Compound  Space group  Case  Theory  Result
tetragonal Na2TlSbSe4  I-42m  in the unit cell of Na2TlPSe4  hybrid DFT (HSE06)  calculated E_g^dir 2.505 eV
tetragonal Ta-Rh-Ni compound TaRhNi2  P4/mmm  -  TM  mean atomic volume 13 Å^3/atom
cubic zinc sulfide  -  under biaxial strain of +1.6% in the (110) plane, other dimensions fixed  DFT (PBEsol)  elastic strain energy 5.515 meV/atom; avg. in-plane stress (+ = tension) 2.777 GPa
CsRbLiRhBr6  P3m1  -  WC  formation energy per atom -1.4 eV/atom
tetragonal Mg3Hg2Se5 (magnesium mercury selenide)  I-4m2  -  hybrid DFT (HSE06)  calculated E_g^dir 1.421 eV
Sc2GeSb2Te7  P-3m1  +2% biaxial strain in the (0001) plane  DFT-LDA  mean atomic volume 29 Å^3/atom
rock-salt strontium oxide  Fm-3m  -1.6% (001) biaxial strain  DFT (PBEsol)  elastic strain energy 6.337 meV/atom; avg. in-plane stress (+ = tension) -3.731 GPa
orthorhombic Sn2HfSiO8  Cmmm  -  DFT (r2SCAN)  calculated E_g 3.0 eV
HfNbCSi  Pmn21  -  DFT (PBEsol)  electronic density of states near the Fermi level (within about 0.2 eV) 0.507 states/eV per atom; G_H 80.48 GPa; polycrystalline Young's modulus (Hill) 205.1 GPa; Poisson's ratio (Hill) 0.274; polycrystalline longitudinal sound velocity 5.428 km s⁻¹; transverse wave speed c_T in a polycrystalline solid 3.028 km s⁻¹
tetragonal Pt2IrSi3 (platinum iridium silicide)  P4/mmm  -  hybrid DFT (HSE06)  calculated E_g 0.0 eV
rhombohedral Ba2CuO2F  R-3m  under biaxial strain of +2% in the (0001) plane, other dimensions fixed  r2SCAN+D3(BJ)-ATM  static dielectric constant 13
Pb3S2BrCl  Cm  -  DFT-LDA  mean atomic volume 29 Å^3/atom